Simulation summary

With r²SCAN+rVV10, we obtain for Tl2HgI4 in P2_1, monoclinic an average volume per atom of 40 A^3/atom.
Calculations on melilite-type Sm2Be2SiO7 with HSE yield an average volume per atom of 11 A^3/atom.
With r²SCAN, we obtain for FePd2Cu in I4/mmm, tetragonal an average volume per atom of 14 A^3/atom.
Calculations on CaGa2Ge2 in P-3m1, trigonal with r²SCAN yield an average volume per atom of 22 A^3/atom.
With GGA-PBE, we obtain for LaRh2Ga3 in P6/mmm an average volume per atom of 18 A^3/atom.
Calculations on AgRuF6 in P4_2/mcm, tetragonal with r²SCAN yield an average volume per atom of 14 A^3/atom.
With r²SCAN, we obtain for NaSnSb in P6_3mc, hexagonal an average volume per atom of 32 A^3/atom.
With r²SCAN, we obtain for CaOs2O6 in P-31m, trigonal an average volume per atom of 13 A^3/atom.